DFT results

At the HSE06 ΔSCF on r²SCAN geometries level, an O atom (neighbours Ga at 1.87 Å (which has 4 O), In at 2.03 Å (5 O), In at 2.19 Å (5 O); 2.39 Å from the defect) at an O vacancy (charge +2; the missing O was bonded to 1 In and 2 Zn; nearest metals Zn at 2.2 Å, In at 2.4 Å, Zn at 3.0 Å, Ga at 3.1 Å and Ga at 3.2 Å) in underdense amorphous InGaZnO4 of density 5.24 g/cm³ (remark: not checked against measurements; a learned potential made the glass; without the cell's charged background, about 0.2 eV higher per unit of positive charge) shows an O 1s core-level shift (CLS) from the mean O binding energy in the pristine film of 0.83 eV.